Simulation summary

Crystal & Symmetry & System & Functional & Remark & Result \\
\hline
zircon-type hafnium silicate & - & C_i defect & r²SCAN & - & QTAIM charge of the C atom with the defect in the +4 charge state 2.31 e; QTAIM charge of the C atom with the defect in the +2 charge state 1.10 e; QTAIM charge of the C atom with the defect in the 0 charge state -0.13 e; QTAIM charge of the C atom with the defect in the -1 charge state -0.80 e; QTAIM charge of the C atom with the defect in the -2 charge state -1.32 e \\
α-tin monoxide & - & C_O defect & r2SCAN+rVV10 & - & QTAIM charge of the C atom with the defect in the -1 charge state -1.58 e; QTAIM charge of the C atom with the defect in the -2 charge state -1.66 e \\
cubic aluminum phosphide & - & C_P defect & r²SCAN & - & QTAIM charge of the C atom with the defect in the -1 charge state -2.92 e \\
monoclinic zirconia & - & C_Zr defect & r²SCAN & this charge state isn't settled & QTAIM charge of the C atom with the defect in the +4 charge state 2.33 e; QTAIM charge of the C atom with the defect in the +1 charge state 2.36 e \\
magnesium oxide & - & C_i defect & r²SCAN & this charge state isn't settled & QTAIM charge of the C atom with the defect in the +4 charge state 1.83 e; QTAIM charge of the C atom with the defect in the +1 charge state 0.28 e; QTAIM charge of the C atom with the defect in the 0 charge state -0.34 e; QTAIM charge of the C atom with the defect in the -1 charge state -1.07 e; QTAIM charge of the C atom with the defect in the -2 charge state -1.78 e \\
C_i in an amorphous-SiO2 stack bounded by Mo(110) electrodes, with 1.8 more O atoms per nm² & - & at an areal concentration of 8.9 × 10¹³ cm⁻² in the electrode's outer atomic plane at interface 1 & GGA-PBEsol & one site in one model & carbon Bader charge -1.32 e \\
gallium nitride & - & C_i defect & r²SCAN & - & QTAIM charge of the C atom with the defect in the +4 charge state 1.59 e; QTAIM charge of the C atom with the defect in the +2 charge state 0.70 e; QTAIM charge of the C atom with the defect in the +1 charge state 0.25 e; QTAIM charge of the C atom with the defect in the -1 charge state -0.53 e \\
rhombohedral Bi2Te3 & R-3m & interstitial C & r2SCAN+rVV10 & - & QTAIM charge of the C atom with the defect in the +4 charge state -0.91 e; QTAIM charge of the C atom with the defect in the +3 charge state -0.95 e; QTAIM charge of the C atom with the defect in the +2 charge state -0.72 e; QTAIM charge of the C atom with the defect in the -2 charge state -1.24 e \\
hafnium oxide & P42/nmc, no. 137 & C_O defect & r²SCAN & - & QTAIM charge of the C atom with the defect in the +6 charge state 2.35 e; QTAIM charge of the C atom with the defect in the -2 charge state -1.99 e \\
ordered In0.75Al0.25As & P-43m, no. 215 & C_As defect, ordered alloy & r2SCAN+rVV10 & - & QTAIM charge of the C atom with the defect in the -1 charge state -1.76 e \\
tetragonal PbTiO3 & P4mm & C on Ti's site & r²SCAN & - & QTAIM charge of the C atom with the defect in the +2 charge state 2.30 e; QTAIM charge of the C atom with the defect in the 0 charge state 2.31 e \\
C on O's site in a stack of amorphous HfO2 between TiN(001) electrodes with 5.2 more O per nm² & - & electrode plane in contact with the oxide, interface 1, first shell of 1 Hf + 1 Ti, defect coverage 8.6×10¹³ cm⁻² & GGA-PBEsol & one site in one model; the defect moves or rebonds away from this site & carbon Bader charge -0.78 e \\
zinc-blende GaSb & F-43m & C on Sb's site & r2SCAN+rVV10 & - & QTAIM charge of the C atom with the defect in the -1 charge state -1.35 e \\
2H-molybdenum diselenide & P63/mmc, no. 194 & C_Mo defect & r2SCAN+rVV10 & this charge state isn't settled & QTAIM charge of the C atom with the defect in the 0 charge state -0.76 e \\